* GaIn₃P₄ [P4̄m2], neutral v_In (site 1 of 2), 32-atom cell, from the pure elements: PET-MAD-S 1.6 (machine-learned potential) defect formation energy 4.40 eV
* Sn₂TaS₃Se₃ [P3m1], As_Se (site 1 of 3), 1 in 12: HSEsol density of states within about 0.4 eV of the Fermi level 0.235 states/eV per atom
* La2Au [Pnma], (001) surface, 9.4 Å film: HSE06 work function 2.44 eV
* Zn₄Ag₈Sc [C2/m]: HSE06 density of states within about 0.4 eV of the Fermi level 0.358 states/eV per atom
* Pd₃Pt₂Ba₈ [C2/m]: HISS density of states within about 0.4 eV of the Fermi level 0.448 states/eV per atom
* (100) NbTlNa₂O₄ surface [I4̄2m], 14.7 Å film: HSE06 calculated smallest direct gap 3.697 eV
* (110) Hf₂ScCaN₄ surface [Imma], 6.9 Å film: HSE06 (remark: doubtful: it includes the strain energy of another functional's geometry) surface energy 1.31 J/m²
* W₂S₃Se [P2₁/m], two-dimensional structure, 1 layer: HSEsol (remark: doubtful) ionization potential 6.17 eV
* SnRh₅ [C2/m]: MVS density of states within about 0.2 eV of the Fermi level 1.378 states/eV per atom
* Au₃Pd₈ [C2/m], Pt_Au (next to 12 Pd), 1 in 9: PBEsol substitution energy 0.19 eV
* TiWSiGe₃ [C2], neutral v_Ge (next to 7 Ge, 2 Si, 2 Ti and 3 W), 36-atom cell: PBEsol density of states within about 0.4 eV of the Fermi level 0.405 states/eV per atom
* As₂SSe₂ [R3̄m], two-dimensional structure, 2 layers: r2SCAN+D3(BJ) ionization potential 5.33 eV
* FeMn₃Mo₂ [R3̄m]: PBEsol net moment 0.04 μB per atom
* (100) Ir₂SrSi₂ surface [P4/nmm], 6.2 Å film: SCAN+rVV10 density of states within about 0.2 eV of the Fermi level 0.454 states/eV per atom
* NbTiGe [I4/mmm], Sn_Nb, 1 in 10: HSE06 density of states within about 0.4 eV of the Fermi level 0.398 states/eV per atom
* (110) VTa₈ surface [I4/mmm], 13.8 Å film: HSE06 calculated band gap 0.00 eV
* Sr₃SiO₅ [P4/ncc], Ge_O (4-fold site), 1 in 20: PBEsol substitution energy 8.02 eV
* (101̄0) GaAg₂Ca surface [R3̄m], 7.8 Å film: LDA (remark: doubtful: it includes the strain energy of another functional's geometry) surface energy 0.96 J/m²
* Pd₄La₂As₃P [P4̄m2], neutral v_Pd (site 2 of 3), 40-atom cell: PBEsol density of states within about 0.4 eV of the Fermi level 0.386 states/eV per atom
* (001) AlW surface [Fd3̄m], 10.9 Å film: LDA (remark: doubtful: it includes the strain energy of another functional's geometry) surface energy 2.95 J/m²
* (110) Ru₃Sc₄Si surface [P4/mmm], 11.4 Å film: BLYP (remark: doubtful: it includes the strain energy of another functional's geometry) surface energy 1.24 J/m²
* Sc₂O₂ClBr [Pmm2], two-dimensional structure, 1 layer: r2SCAN+D3(BJ)-ATM (remark: doubtful) electron affinity 3.94 eV
* (110) AlIr₂Ta₂Sb surface [I4̄2d], 10.7 Å film: r2SCAN+D3(BJ)-ATM surface energy 2.59 J/m²
* MnMg₃N₃ [P3̄], neutral v_N, 42-atom cell: PBEsol mean outward shift of the defect site's first shell of neighbours 0.034 Å, largest shift of a host atom 0.104 Å
* monoclinic Sr₂SiO₄, Rh_Sr (17-fold site), 1 in 8: optB86b-vdW calculated gap between filled and empty levels 0.297 eV
* (110) TiZr₂Mg₂ surface [I4/mmm], 8.5 Å film: r2SCAN surface energy 1.46 J/m²
* W₂HfO₈ [P3̄m1], two-dimensional structure, 2 layers: rev-vdW-DF2 ionization potential 9.15 eV
* InCu₂Lu₂ [P4/mbm]: HSE06 density of states within about 0.2 eV of the Fermi level 0.582 states/eV per atom
* NiPtRhW [I4̄m2]: r2SCAN energy of formation -0.25 eV per atom
* Ir₅Fe [P4/mmm], Al_Fe, 1 in 8: MACE-MPA-0 (machine-learned potential) substitution energy -1.29 eV
* LaOsGe3 [I4mm], (100) surface, 4.4 Å film: HSE06 density of states within about 0.2 eV of the Fermi level 0.372 states/eV per atom
* Ru₃Co₃TiTa [Pm]: r2SCAN+rVV10 (remark: doubtful: it includes the strain energy of another functional's geometry) energy of formation -0.08 eV per atom